the Bethe-Salpeter equation (on r2SCAN's bands) run on Li3Y2InF12 in C2/c, gap: G0W0 finished: BSE-calculated electron–hole binding energy of the lowest-lying spin-singlet exciton = 1.878 eV, total oscillator strength of the first bright excitonic transition = 0.14 per nm³, oscillator strength of the first bright exciton along its strongest polarization direction = 0.4 per nm³, exciton singlet–triplet splitting = 163.9 meV
the Bethe-Salpeter equation (on r2SCAN's bands) run on indium diiodide (InI2) in Pnna finished: BSE-calculated electron–hole binding energy of the lowest-lying spin-singlet exciton = 0.228 eV, energy of the first non-dark singlet exciton relative to the lowest singlet = 49 meV, exciton singlet–triplet splitting = 25.2 meV
the Bethe-Salpeter equation (on r2SCAN's bands) run on Li3CaV3O3H9F23 in P3 finished: BSE-calculated electron–hole binding energy of the lowest-lying spin-singlet exciton = 5.054 eV, energy of the first bright exciton relative to the lowest singlet exciton = 1708 meV, energy of the first non-dark singlet exciton relative to the lowest singlet = 1703 meV, total oscillator strength of the first bright excitonic transition = 0.13 per nm³, oscillator strength of the first bright exciton along its strongest polarization direction = 0.4 per nm³, exciton singlet–triplet splitting = 204.8 meV